Calculated properties

Within DFT (PBEsol), a neutral C interstitial in rhombohedral Sr3MgY3S8 (space group R-3m) (calculated in a cell of 30 atoms) is found to have a density of states within about 0.4 eV of the Fermi energy of 0.183 states/eV per atom. Within DFT (PBEsol), Pb4SSe3 (space group C2/m) is found to have a lowest zone-center optical phonon frequency (negative if imaginary) of 43.35 1/cm. A Zr-for-Ti substitution in hexagonal titanium monosulfide (space group P6_3/mmc) (1 out of 18) was studied in DFT-LDA (remark: doubtful: it includes the strain energy of another functional's geometry), where its energy of substitution equals 0.05 eV. A Br-for-S substitution in rhombohedral AuGaS2 (space group R-3m) (25% Br doping) was studied in r2SCAN meta-GGA, where its length of lattice vector a equals 3.682 Å, its unit-cell parameter c equals 22.51 Å, its average nearest-neighbor distance at the 4-coordinate dopant site equals 2.791 Å and its relative variation of the volume per atom equals 9.250 %. Within HSE12, a (110) slab of monoclinic Bi2Ge2O7 (space group C2/m) (11.3 Å thick film) is found to have a computed E_g^dir of 3.825 eV. A Ga-for-Si substitution (site 1 of 2) in trigonal Ta2MoSi2C5 (space group P3m1) (1 out of 8) was studied in r2SCAN meta-GGA, where its density of states within about 0.4 eV of the Fermi energy equals 0.388 states/eV per atom. rhombohedral CoPtNiAl (space group R3m) was studied in r2SCAN meta-GGA, where its density of states within about 0.2 eV of the Fermi energy equals 0.677 states/eV per atom, its ⟨v_F⟩ equals 3.628 10⁵ m/s, its spin polarization near the Fermi level equals -32.17 % and its largest local magnetic moment (spin contribution) equals 1.607 μ_B. Within r2SCAN+D3(BJ), monoclinic NbWS3Se (space group Pm) is found to have a length of lattice vector a of 5.706 Å, a lattice parameter b of 3.290 Å, a unit-cell parameter c of 6.443 Å, a density of 6.495 g/cm3, a mean distance to the closest neighbouring atom of 2.435 Å and a cell angle beta (conventional cell) of 107.2 deg. An As-for-Si substitution (4-fold site) in orthorhombic La2TiRh4Si3 (space group C222) (1 out of 9) was studied in DFT (PBEsol), where its energy of substitution equals -0.05 eV. A neutral N interstitial in Sc2In3AlN6 (space group Cm) (24-atom cell) was studied in HLE17, where its cell spin magnetic moment equals 0.999 μ_B and its largest local magnetic moment (spin contribution) equals 0.296 μ_B. Within DFT-LDA, a neutral O interstitial in monoclinic Rh3Cu (space group C2/m) (in the copper-rich limit, using a cell of 32 atoms) (remark: doubtful: it includes the strain energy of another functional's geometry) is found to have a defect formation enthalpy ΔH_f of -0.25 eV. monoclinic gadolinium pyrosilicate (space group P2_1/c) was studied in r2SCAN meta-GGA, where its largest local magnetic moment (spin contribution) equals 6.921 μ_B.